First-principles data

Q: What does PBEsol+SOC give for NiAgB₂F₈ in P3̄m1?
A: The largest local spin magnetic moment μ_spin is 1.138 Bohr magnetons and the max. abs. orbital moment on a single atom is 0.190 Bohr magnetons.

Q: What does DFT (PBEsol) give for Mn₃Cu₃Se₈ in R3̄m (120° magnetically ordered state)?
A: The largest local spin magnetic moment μ_spin is 2.580 Bohr magnetons, the energy relative to the ferromagnetically initialized state is 28.44 meV per Mn atom and the electronic DOS in a window of about ±0.4 eV centered on the Fermi energy is 0.586 states/eV per atom.

Task: estimate the DFT (PBEsol) result for Mg₂MnWO₆ in P2₁/c (collinear AFM, moments changing sign from one (001) plane to the next).
Answer: largest local spin magnetic moment μ_spin 4.193 Bohr magnetons and total energy relative to the ferromagnetically initialized calculation -21.63 meV per Mn atom

Task: estimate the PBEsol+SOC result for antifluorite dipotassium hexachlororhenate (remark: not the ground state).
Answer: largest local spin magnetic moment μ_spin 2.187 Bohr magnetons and max. abs. orbital moment on a single atom 0.068 Bohr magnetons
As measured, it has an ordered moment of 2.6 μB (for Re, neutron diffraction).